Li₂O (No. 225), (110) plane strained biaxially by -4.5%, remaining dimensions unchanged
functional: PBEsol
average distance from each atom to its closest neighbor: 1.901 angstrom
minimum first-shell distance around O: 1.901 angstrom
distance from O to its farthest first-shell neighbor: 1.952 angstrom

ScCuSe₂ (No. 113), in the unit cell of ScCuS₂
functional: r2SCAN
average distance from each atom to its closest neighbor: 2.467 angstrom
average distance from the Se site to its 5 nearest neighbors: 2.534 angstrom